Computed values

Compound  Space group  System  Method  Remark  Result
Al2 Bi2 Cl8 Cu2 S3  P63/m  lead at the bismuth position, on 1 of 4 sublattice sites  PBE+D3(BJ)  doubtful  total spin magnetic moment of the cell 0.156 Bohr magnetons; largest single-site spin moment (m_max) 0.042 Bohr magnetons
Pd4 Sn4 Ti3 Zr1  P-43m  -  r²SCANh  doubtful: it includes the strain energy of another functional's geometry  formation energy referenced to the F-43m phases of TiPdSn and ZrPdSn 11.11 meV per atom